Crystal	Space group	Case	Functional	Result
BaHfSi₃O₉	P6̄c2	biaxial ε_∥ = +1.6%, (0001) plane	r²SCAN	perpendicular strain ε<sub>⊥</sub> along the (0001) normal -1.284 %
cubic Na<sub>3</sub>SbSe<sub>4</sub>	-	-	PET-OMAD-S (machine-learned potential)	shear modulus (VRH average) 6.95 GPa; Hill-averaged Young's modulus 18.77 GPa; second-order elastic constant C<sub>11</sub> 35.60 GPa; second-order elastic constant C<sub>12</sub> 13.58 GPa; second-order elastic constant C<sub>44</sub> 5.06 GPa; Poisson's ratio (Hill) 0.350
V<sub>3</sub>Se<sub>4</sub>	C2/m	(001) plane strained biaxially by +2%	GGA-PBE	magnetic moment per atom 0.29 Bohr magnetons per atom
In5As3Sb2	C2	-	PET-OMAD-S+D3(BJ) (machine-learned potential)	shear modulus (VRH average) 22.63 GPa; Hill-averaged Young's modulus 59.49 GPa